Computed values

tetragonal LaPtGa$_3$(100) surface (I4mm), 4.3 Å thin film | HSE06 | work function: 4.1 eV
orthorhombic Ba$_2$AuCu (Pmc2$_1$) | r2SCAN | density of states within about 0.4 eV of the Fermi level: 0.659 states/eV per atom